DFT results

r2SCAN run on N_O defect near the interface between amorphous Al₂O₃ and the amorphous InGaZnO₄ beneath it, 0.6 angstroms inside the InGaZnO₄ (amorphous) from interface 2 (remark: one site in one model; one charge is only metastable; the glass itself may hold the carrier; includes a wider rearrangement of the stack; an unsure charge correction; its depth differs with its charge; the same calculation in HSE06 missed its lab check) finished: E(+4/+3) − EV, with EV of amorphous InGaZnO₄ = 1.67 eV